DFT results

According to r²SCAN, a vacancy of Ga next to a vacancy of O in β-Ga2O3 (C2/m) (charge -1, on the Ga site with 4 O at 1.84 to 1.87 Å, the Ga site with 4 O at 1.84 to 1.87 Å, the O site with 3 Ga at 1.84 to 1.94 Å and the Ga site with 4 O at 1.84 to 1.87 Å) has an atoms-in-molecules (AIM) charge of one gallium atom 0.9 Å from the defect's center of 2.00 e, an average net Bader charge of 3 oxygen atoms at a distance of 1.6 Å from the defect centre of -1.32 e, an atoms-in-molecules (AIM) charge of one gallium atom 2.4 Å from the defect's center of 1.96 e, an atoms-in-molecules (AIM) charge of one oxygen atom 2.5 Å from the defect's center of -1.29 e, an average net Bader charge of 2 oxygen atoms at a distance of 2.6 Å from the defect centre of -1.30 e and an atoms-in-molecules (AIM) charge of one oxygen atom 2.7 Å from the defect's center of -1.32 e.
According to r²SCAN, an O substitutional on As next to an As antisite on the Ga site in gallium arsenide (charge +1, atom: Ga with 1 O at 2.00 Å and 3 As at 2.44 to 2.51 Å, 2.0 Å from the defect) has a ground-state q_Bader(Ga) of 0.92 e and a shift in the QTAIM atomic charge of Ga from its value in the defect-free crystal of 0.25 e.
At the r²SCAN (VASP) level, Ga_Al at the ISF on the (111) plane in cubic aluminum phosphide (F-43m) (defect charge of 0) shows a Bader charge on Ga at the site closest to the fault plane of 0.9 e, a distance from Ga on the site closest to the fault plane to its nearest P neighbor of 2.372 Å, an off-site shift Δr(Ga) at the site closest to the fault of 0.01 Å, a Bader charge of Ga far from the fault of 0.9 e, a smallest gallium–phosphorus separation well away from the fault of 2.371 Å and an off-center displacement of Ga far from the fault of 0.00 Å.
At the r²SCAN level, As on N's site next to F on N's site in wurtzite GaN (P63mc) (charge 0) shows an atoms-in-molecules (AIM) charge of one gallium atom 3.3 Å from the defect's center of 1.23 e, an atoms-in-molecules (AIM) charge of one nitrogen atom 3.5 Å from the defect's center of -1.60 e, an atoms-in-molecules (AIM) charge of one gallium atom 3.9 Å from the defect's center of 1.41 e, an atoms-in-molecules (AIM) charge of one nitrogen atom 3.9 Å from the defect's center of -1.60 e, an atoms-in-molecules (AIM) charge of one nitrogen atom 4.0 Å from the defect's center of -1.61 e and an atoms-in-molecules (AIM) charge of one gallium atom 4.2 Å from the defect's center of 1.62 e.
According to r²SCAN on r²SCAN+rVV10 geometries, a surface Ga atom (bonded to 3 O, and to C of the adsorbate; 1.2 Å below the adsorbate-free surface's top heavy atom) beside intact adsorbed CF2 on bare amorphous InGaZnO4 (coverage 0.86 per nm²) (remark: one small patch, and a learned potential made the glass; at best metastable, as a reacted form is lower; a bond of the surface opens) has a Bader atomic charge q(Ga) in the electronic ground state of 1.67 e and a Ga Bader charge (core-hole state, incl. hole charge) of 1.99 e.
At the r²SCAN level, cubic gallium antimonide (F-43m) shows a Bader charge of Ga (on the site beside 4 Sb) of 0.36 e and a Bader charge of Sb (on the site beside 4 Ga) of -0.36 e.
According to r²SCAN, a P vacancy defect in gallium phosphide (defect charge of -1) (remark: the vacancy's electrons may be shared out unevenly) has an average net Bader charge of 4 gallium atoms at a distance of 2.0 Å from the defect centre of 0.55 e, an average net Bader charge of 4 phosphorus atoms at a distance of 3.6 Å from the defect centre of -0.79 e, an average net Bader charge of 8 phosphorus atoms at a distance of 3.9 Å from the defect centre of -0.80 e and an average net Bader charge of 4 gallium atoms at a distance of 4.6 Å from the defect centre of 0.79 e.
At the r²SCAN level, substitutional Ga on the Mo site at the maximum of the generalized stacking fault energy (GSFE) curve for 1/2[11-1] slip on the (112) plane in cubic molybdenum (Im-3m) shows a Bader charge on Ga at the site closest to the fault plane of -0.30 e, a d_min(Ga–X) at the site nearest the fault plane, X = any neighboring atom of 2.679 Å, a Bader charge of Ga far from the fault of -0.22 e, a d_NN(Ga) far from the fault of 2.755 Å and a relaxation volume far from the fault of -1.2 Å³.
According to r²SCAN, a Ga vacancy defect in CuAu-I ordered In0.5Ga0.5As (In and Ga in alternate (001) planes (the real alloy is mostly random), charge -3, atom: Ga with 4 As at 2.42 to 2.52 Å, 4.1 Å from the defect) has a ground-state q_Bader(Ga) of 0.63 e and a shift in the QTAIM atomic charge of Ga from its value in the defect-free crystal of -0.05 e.
At the r²SCAN level, an additional gallium atom in an amorphous SiBCN matrix containing 8% hydrogen (charge q = +1, average of all cells) (remark: the glass is a bond-switching model; the guest binds to a flaw of the glass in some cells) shows a Bader net charge q_B of Ga at the initial site of the migration path of 0.99 e, a total magnetic moment in the initial state of migration of 0 Bohr magnetons, a d_NN(Ga) in the initial state of migration of 1.96 Å and a deformation energy of the glass, initial site of the hop of 1.74 eV.
At the r²SCAN+rVV10 level, single Ga atom on free-standing graphene with a six-atom vacancy (one ring removed) whose 6 edge atoms are substituted by N (at its landing site) shows an electrons lost by Ga according to Bader charge analysis of 0.76 e, a Hirshfeld-partitioned spin magnetization on Ga of 0.00 Bohr magnetons, a N↑ − N↓ of 0 Bohr magnetons and a shortest Ga–N interatomic distance of 2.38 Å.
According to r²SCAN, substitutional Ga next to substitutional As in germanium (at the measured lattice, charge 0, atom: Ga with 3 Ge at 2.42 Å and 1 As at 2.50 Å, part of the defect) has a ground-state q_Bader(Ga) of 0.42 e.
At the r²SCAN level, substitutional Ga on the Ru site at the maximum of the generalized stacking fault energy (GSFE) curve for 1/3[-12-10] slip on the (10-10) plane in hexagonal ruthenium (P63/mmc) shows a Bader charge on Ga at the site closest to the fault plane of 0.42 e, a d_min(Ga–X) at the site nearest the fault plane, X = any neighboring atom of 2.546 Å, a Bader charge of Ga far from the fault of 0.43 e, a d_NN(Ga) far from the fault of 2.667 Å and a relaxation volume far from the fault of 0.9 Å³.